Computed values

Lu2Zr2O7 (C2/m) by r2SCAN+D3(BJ)-ATM -> calculated E$_{g}$ 4.63 eV
SiO$_{2}$ (silica) (C2/m, #12), $\mathrm{S_{O}}$ center (site 2 of 8), 1 in every 24 substituted by HSE -> calculated largest energy gap near the Fermi level 5.901 eV, calculated energy of the lowest unoccupied state relative to the highest occupied state 5.901 eV; vs measured: undoped SiO2 (phase not stated): band gap = 9.0 eV (indirect)